Simulation summary

cubic mercury antimonide Hg<sub>3</sub>Sb<sub>2</sub> (space group No. 224) by PBE => average volume per atom 32.3 Å³ per atom
CrFeCo4Ge2 (space group R-3m), +2% biaxial strain in the (0001) plane by PBEsol (remark: doubtful) => strain-induced change in total energy 11.94 meV atom⁻¹
orthorhombic yttrium lutetium zirconium oxide YLuZr<sub>2</sub>O<sub>7</sub> (space group No. 74) by r2SCAN => average volume per atom 12.9 Å³ per atom
Hf2AgCd (space group P4mm) by PET-OMAD-S (machine-learned potential) (remark: without LO-TO splitting) => ω<sub>max</sub>(Γ) 158 cm^-1